| Formula | Case | Method | Remark | Substitutional beryllium–rhodium vacancy pair energy relative to the most stable beryllium state there [eV] |
|---|---|---|---|---|
| Be migration along the Ti-terminated Rh(111)/TiN(111) coincidence interface | 16:13 coincidence cell, rotation angle 13.9°, TiN strained by -0.4% and -0.4% | DFT (PBEsol) | the same calculation in r2SCAN missed its lab check; an idealized interface; metastable, as the host can rebuild around the defect | 1.51 |